Computed values

At the DFT (PBEsol) level, PtNi3Al4 (R3) shows a Hill shear modulus of 84.98 GPa, a Young's modulus E in the Hill approximation of 219.6 GPa, an elastic constant C11 of 278.4 GPa, an elastic constant C12 of 114.9 GPa, an elastic constant C13 of 129.8 GPa and an elastic constant C33 of 275.4 GPa. According to Stillinger-Weber (force field), Zn4Te3Se (P-43m) has a Hill shear modulus of 25.76 GPa, a Young's modulus E in the Hill approximation of 68.17 GPa, an elastic constant C11 of 91.38 GPa, an elastic constant C12 of 50.80 GPa and an elastic constant C44 of 30.21 GPa.